Computed values

Task: estimate the r²SCAN with HSE06 band edges result for an oxygen-on-chlorine antisite in Ca(OH)Cl (P63mc) (remark: further charges may be stable).
Answer: (0/-) level relative to the valence band maximum 2.35 eV and (0/-) level's depth below the conduction band minimum 4.55 eV

Task: estimate the DD-RSH-CAM result for substitutional hafnium on the actinium site in Cs2Ac2ZrSe6 (C2/m) (remark: further charges may be stable).
Answer: (2+/+) level relative to the valence band maximum 0.10 eV, (2+/+) level's depth below the conduction band minimum 3.27 eV, (+/0) level relative to the valence band maximum 2.99 eV and (+/0) level's depth below the conduction band minimum 0.39 eV

Task: estimate the r²SCAN with HSE06 band edges result for a missing copper atom in chalcopyrite CuGaS2.
Answer: (0/-) level relative to the valence band maximum 0.09 eV and (0/-) level's depth below the conduction band minimum 2.05 eV

Task: estimate the DD-RSH-CAM result for Ag vacancy in Ag2CdGeS4 (Pmn21).
Answer: (+/-) level relative to the valence band maximum 0.50 eV and (+/-) level's depth below the conduction band minimum 1.78 eV

Task: estimate the HSE result for substitutional lithium on the mercury site in AgHg2GaS4 (I-42m).
Answer: (+/-) level relative to the valence band maximum 0.21 eV and (+/-) level's depth below the conduction band minimum 0.98 eV

Q: What does DD-RSH-CAM give for substitutional yttrium on the cadmium site in CdTe (P6422)?
A: The (+/0) level relative to the valence band maximum is 1.13 eV and the (+/0) level's depth below the conduction band minimum is 0.00 eV.

Task: estimate the DD-RSH-CAM result for S on O's site in BiO(IO3) (Pca21) (site 4a at 0.15 0.7 0.23).
Answer: (4+/2+) level relative to the valence band maximum 1.86 eV, (4+/2+) level's depth below the conduction band minimum 2.36 eV, (2+/0) level relative to the valence band maximum 2.63 eV and (2+/0) level's depth below the conduction band minimum 1.59 eV

Q: What does HSE give for an oxygen–hafnium divacancy in m-HfO2?
A: The (2-/3-) level relative to the valence band maximum is 5.14 eV and the (2-/3-) level's depth below the conduction band minimum is 0.54 eV.

Task: estimate the r²SCAN with HSE06 band edges result for interstitial H in AgCu2PS4 (I-42m).
Answer: (+/-) level relative to the valence band maximum 1.26 eV and (+/-) level's depth below the conduction band minimum 1.27 eV

Q: What does r²SCAN with HSE06 band edges give for substitutional germanium on the arsenic site in RhAs2 (P21/c) (Wyck. 4e, frac. coords [0.16, 0.13, 0.82])?
A: The (0/-) level relative to the valence band maximum is 0.01 eV and the (0/-) level's depth below the conduction band minimum is 0.72 eV.

Q: What does r²SCAN+rVV10 with HSE06 band edges give for substitutional terbium on the zinc site in ZnTe (remark: 4f levels left out)?
A: The (+/-) level relative to the valence band maximum is 2.01 eV and the (+/-) level's depth below the conduction band minimum is 0.31 eV.

Task: estimate the DD-RSH-CAM result for substitutional arsenic on the germanium site in half-Heusler TiPtGe (F-43m) (remark: further charges may be stable).
Answer: (+/0) level relative to the valence band maximum 1.38 eV and (+/0) level's depth below the conduction band minimum 0.02 eV

Task: estimate the r²SCAN+rVV10 with HSE06 band edges result for substitutional antimony on the tellurium site in Te2SeO7 (Pmn21).
Answer: (+/-) level relative to the valence band maximum 1.78 eV and (+/-) level's depth below the conduction band minimum 2.77 eV

Task: estimate the HSE result for substitutional vanadium on the gallium site in ordered In0.75Ga0.25N (Cm) (remark: further charges may be stable).
Answer: (2+/+) level relative to the valence band maximum 0.89 eV and (2+/+) level's depth below the conduction band minimum 0.12 eV

Task: estimate the r²SCAN with HSE06 band edges result for a missing silver atom in Ag5(PO4)Se (P4/nmm) (Wyckoff position 2c at (0.25, 0.25, 0.03)).
Answer: (0/-) level relative to the valence band maximum 0.06 eV and (0/-) level's depth below the conduction band minimum 1.29 eV

Task: estimate the HSE result for Li on Mg's site in Mg3Sb2 (P-3m1) (site 1a at 0 0 0).
Answer: (0/-) level relative to the valence band maximum 0.00 eV and (0/-) level's depth below the conduction band minimum 0.62 eV